[r²SCAN] C15 TiCo2 [Fd-3m], Nb substituting for Co, 1 in 16: a-axis length = 6.656 angstrom, mean dopant-site bond length (CN = 6) = 2.385 angstrom, relative change in volume per atom = 3.572 %
[r²SCAN] (100) Y2RhNiAl surface [Imm2, orthorhombic], t_film = 6.2 Å: computed energy band gap = 0.00 eV
[PET-OMat-S (machine-learned potential)] (110) CaLa2Cu3 surface [P4/mmm, tetragonal], t_film = 10.0 Å: E_surf = 0.55 J m⁻²
[HISS] (010) CuSnSbSe3 surface [P21/m, monoclinic], t_film = 10.0 Å (remark: doubtful: it includes the strain energy of another functional's geometry): E_surf = 0.22 J m⁻²
[SOGGA] ordered AlAs0.4Sb0.6 [R3m, rhombohedral]: average electron effective mass = 0.11 m_0
[HSE06] IrAsTe [Pmn21, orthorhombic] (remark: doubtful: it includes the strain energy of another functional's geometry): E_form = -0.61 eV/atom
[MACE-MPA-0 (machine-learned potential)] SrMg4 [I4/m]: E_form = 0.00 eV/atom
[HSE06] AuCu3 [P63/mmc, hexagonal], neutral Cu(Au) defect, cell size N_atoms = 24 (remark: doubtful): mean density of states in a window of roughly ±0.4 eV centred on E_F = 0.256 states/eV per atom
[PBEsol+DMFT] (10-10) Mn5Ni surface [P-62m, hexagonal], t_film = 3.7 Å: computed energy band gap = 0.00 eV
[r²SCAN] Mg3Ge2 [P43212, tetragonal]: E_form = -0.13 eV/atom
[HSE06] Sc4In2AlN7 [Cm, monoclinic], neutral V(Sc) defect (site 1 of 4), cell size N_atoms = 42: computed largest gap near E_F = 1.804 eV, computed occupied-unoccupied gap = 0.000 eV, maximum local spin moment = 0.611 μ_B
[HSE06] La4Pt [I4/m, tetragonal], Zn(Pt) defect, 1-in-5 replacement: substitution energy = 1.70 eV